{"compound": "ordered Cd0.25Zn0.75O", "space_group": "Cm, #8", "system": "(010) slab, 6.6 Å film", "method": "GGA-PBEsol", "surface energy [J/m²]": 0.88}
{"compound": "Nb2AsP", "space_group": "Imm2", "system": "(100) surface, 5.1 Å film", "method": "WC", "remark": "doubtful: it includes the strain energy of another functional's geometry", "surface energy [J/m²]": 2.66}
{"compound": "LaCuOTe", "space_group": "P4/nmm", "system": "(100) surface, 8.4 Å film", "method": "GGA-PBE", "surface energy [J/m²]": 0.54}
{"compound": "B3Sb2As", "space_group": "Imm2, #44", "system": "(100) slab, 3.6 Å film", "method": "PET-OMat-S (machine-learned potential)", "surface energy [J/m²]": 0.98}